Task: estimate the revPBE result for LaYLu2O6 (space group Pm).
Answer: hole effective mass (harmonic mean over directions) 1.110 m_0

Task: estimate the r2SCAN meta-GGA result for TaVO5 (space group P21/m) (-1.5% biaxial strain in the (010) plane).
Answer: hole effective mass (harmonic mean over directions) 2.280 m_0, strain energy 5.510 meV atom⁻¹ and mean in-plane stress σ∥ (positive = tensile) -4.639 GPa

Q: What does DFT (PBEsol) give for Cu2Sc2S3Se (space group C2) (remark: doubtful)?
A: The hole effective mass (harmonic mean over directions) is 1.508 m_0.

Q: What does DFT (PBEsol) give for ferroelectric LiNbO3 (space group R3c)?
A: The hole effective mass (harmonic mean over directions) is 1.858 m_0.

Task: estimate the GLLB-SC result for Sn3Ge3N8 (space group C2) (-0.5% uniaxial strain along [100]) (remark: doubtful).
Answer: hole effective mass (harmonic mean over directions) 1.720 m_0

Task: estimate the DFT (PBEsol) result for Y2Ga3Al2N7 (space group R3m).
Answer: hole effective mass (harmonic mean over directions) 0.682 m_0

Q: What does r2SCAN meta-GGA give for HfTi3O8 (space group P-42m)?
A: The hole effective mass (harmonic mean over directions) is 1.580 m_0.

Q: What does DFT (PBEsol) give for SnSiO4 (space group P2)?
A: The hole effective mass (harmonic mean over directions) is 5.402 m_0.

Task: estimate the SCAN result for MgSnS2 (space group P4mm).
Answer: hole effective mass (harmonic mean over directions) 0.737 m_0

Q: What does DFT (PBE) give for SnGe3I8 (space group P-6m2)?
A: The hole effective mass (harmonic mean over directions) is 1.151 m_0.

Q: What does r2SCAN meta-GGA give for a nanosheet of HfZrN2Br2?
A: The hole effective mass (harmonic mean over directions) is 1.471 m_0.

Task: estimate the PBE+rVV10L result for Sn2CO6 (space group C2) (remark: doubtful).
Answer: hole effective mass (harmonic mean over directions) 4.044 m_0

Task: estimate the PBEsol+U result for Ag6SiMoO8 (space group R3) (remark: doubtful: it relaxed to a cell whose proportions differ from the given one's by over 8%).
Answer: hole effective mass (harmonic mean over directions) 3.511 m_0

Q: What does DFT (PBE) give for HfSnSi2O8 (space group P2) (remark: doubtful)?
A: The hole effective mass (harmonic mean over directions) is 2.562 m_0.

Q: What does DFT (PBE) give for Y2GeHfO7 (space group Cm) (remark: doubtful)?
A: The hole effective mass (harmonic mean over directions) is 4.727 m_0.

Q: What does DFT (PBEsol) give for a nanosheet of HfZrSe4 (+2% biaxial strain in its plane)?
A: The hole effective mass (harmonic mean over directions) is 0.173 m_0, the strain energy is 7.933 meV atom⁻¹ and the mean in-plane 2D stress (positive = tensile) is 1.550 N/m.